Simulation summary

* triclinic C₁₁H₁₁NO₆ (space group P1̄, #2): DFT-HSE06 calculated least direct gap 3.89 eV, calculated band gap with spin-orbit coupling 3.89 eV
* triclinic C₂₀H₆F₈N₆O₆ (space group P1̄, #2): r2SCAN+rVV10 nearest neighbours (C–H) 1.08 Å, nearest neighbours (C–N) 1.32 Å, nearest neighbours (C–O) 1.32 Å, nearest neighbours (C–F) 1.33 Å
* tetragonal HgAg₂SiTe₄ (space group I4̄2m, #121): r2SCAN+rVV10 hole mass (in the ab plane) 0.49 m_e, hole mass (along c) 0.46 m_e
* monoclinic Bi₃Te₂Se₂ (space group C2/m, #12): r2SCAN+rVV10 interband ε2 (3 eV) 22, interband ε2 (5 eV) 6.9
* orthorhombic GaSr₂AsSe₅ (space group Cmc2₁, #36): r2SCAN+rVV10 gap slope with pressure 8.9 meV/GPa, calculated gap slope with log volume -0.42 eV, calculated least direct gap slope with log volume -0.79 eV, hydrostatic bulk modulus 47.5 GPa
* monoclinic YTbK₂Te₄ (space group P2/m, #10): r2SCAN+rVV10 (remark: 4f levels left out) energy above hull 0.0 meV/atom, density 4.96 g/cm³, formation energy with spin-orbit coupling -1.651 eV/atom
* orthorhombic CuPtZr₄ (space group Cmmm, #65): DFT-r2SCAN electrons per atom (filled shells, Zr 4d) 3.1, band centre from the Fermi level (filled shells, Zr 4d) -1.84 eV, electrons per atom (filled shells, Pt 5d) 8.9, band centre from the Fermi level (filled shells, Pt 5d) -4.21 eV, electrons per atom (filled shells, Cu 3d) 9.7, band centre from the Fermi level (filled shells, Cu 3d) -3.38 eV
* orthorhombic Ru₃TaSc₂ (space group Cmmm, #65): DFT-r2SCAN reflectance (450 nm) 49 %, reflectance (550 nm) 49 %, reflectance (633 nm) 53 %, reflectance (650 nm) 54 %
* rhombohedral PdRbCsH₂ (space group R3m, #160): r2SCAN+rVV10 hole mass (in the ab plane) 2.8 m_e, hole mass (along c) 16 m_e
* rhombohedral GdFrS₂ (space group R3̄m, #166): r2SCAN+rVV10 formation energy -2.09 eV/atom
* cubic WFr₂Br₆ (space group Fm3̄m, #225): r2SCAN+U+rVV10 shifted to the HSE06 gap refractive index at long wavelengths 2.05, electronic permittivity 4.21, refractive index at 589 nm 2.33, onset of direct absorption at 1 per μm 1.46 eV, calculated onset above band gap 0.15 eV, onset of direct absorption at 10 per μm 3.91 eV
* orthorhombic MgScO₄B (space group Pnma, #62): DFT-r2SCAN formation energy -3.22 eV/atom
* orthorhombic Y₂Si (space group Cmcm, #63): DFT-r2SCAN unscreened plasma energy of free electrons 1.75 eV, least unscreened plasma energy over polarisations 1.48 eV, lowest plasmon 13.97 eV, sunlight absorbed by an opaque piece 49 %, daylight through a 10 nm film 23 %, width of hyperbolic range 0.00 eV
* K2CeYSe4 (space group P2/m): r2SCAN+rVV10 bulk over shear modulus 1.58, longitudinal sound speed 4.09 km/s, transverse sound speed 2.40 km/s, mean sound speed 2.66 km/s, Debye temperature 255 K, minimum lattice thermal conductivity 0.51 W/(m K)
* rhombohedral Ni₁₄MgCa₃ (space group R3m, #160): DFT-r2SCAN nearest neighbours (Ni–Ni) 2.39 Å, nearest neighbours (Mg–Ni) 2.78 Å, nearest neighbours (Ca–Ni) 2.82 Å
* Ca2Cu2In (space group Immm): DFT-r2SCAN absorption of a small sphere in water (400 to 700 nm) 32 μm²/μm³, absorption of a small sphere in water (700 to 1350 nm) 4.4 μm²/μm³
* La3Ir2B2N3 (space group I4/mmm): DFT-r2SCAN bulk modulus 175 GPa
* trigonal Pd₃Rh₂Sc₄ (space group P3̄m1, #164): DFT-r2SCAN field gradient Vzz (Rh) -7.54 ×10²¹ V/m², field gradient's asymmetry (Rh) 0.00
* rhombohedral La₄P₂Te (space group R3̄m, #166): r2SCAN+rVV10 interband ε2 (3 eV) 7.1, interband ε2 (5 eV) 7.2
* tetragonal Ga₂Ir₂Ca (space group I4/mmm, #139): DFT-r2SCAN bulk modulus 119 GPa
* trigonal PbTlSCl (space group P3m1, #156): r2SCAN+rVV10 distance to the next valence band 1.52 eV
* monoclinic ScCu₂Te₃ (space group P2₁/m, #11): r2SCAN+rVV10 absorption of a small sphere in water (400 to 700 nm) 8.2 μm²/μm³, absorption of a small sphere in water (700 to 1350 nm) 10 μm²/μm³
* CaGa2Sb2 (space group R-3m): r2SCAN+rVV10 states at Fermi level with spin-orbit coupling 0.04 per eV per atom
* triclinic CrMgLa₂O₆ (space group P1̄, #2): r2SCAN+U quadrupole coupling size (Mg) 1.25 MHz, highest NQR line (Mg) 0.368 MHz, field gradient Vzz (Cr) -8.75 ×10²¹ V/m², field gradient's asymmetry (Cr) 0.05, quadrupole coupling size (Cr) 31.7 MHz, highest NQR line (Cr) 15.9 MHz
* Ag2BiScSe4 (space group P2/m): DFT-r2SCAN formation energy -0.77 eV/atom
* rhombohedral YNa₂CsCl₆ (space group R3, #146): r2SCAN+rVV10 formation energy -2.41 eV/atom
* Hf4PdGa3 (space group Pmm2): DFT-r2SCAN colour CIELAB (L*) 74, colour CIELAB (a*) 3, colour CIELAB (b*) 7, colour CIELAB (C*) 8
* orthorhombic Au₅Ag (space group Amm2, #38): DFT-r2SCAN states at the Fermi level 0.26 per eV per atom
* rhombohedral yttrium sulfide (Y₂S₃) (space group R3̄c, #167): r2SCAN+rVV10 electrons per atom (filled shells, Y 4d) 1.7, electrons per atom (filled shells, S 3p) 4.8, band centre from the valence band top (filled shells, S 3p) -1.57 eV
* monoclinic BiSiF₇ (space group P2₁, #4): DFT-r2SCAN electrons per atom (filled shells, F 2p) 5.6, band centre from the valence band top (filled shells, F 2p) -2.36 eV
* Li3PaI7 (space group Cm): DFT-HSE06 calculated least direct gap 3.22 eV
* Mn2Au6Ga (space group P42/mnm): DFT-r2SCAN quadrupole coupling size (Ga) 11.2 MHz, highest NQR line (Ga) 5.92 MHz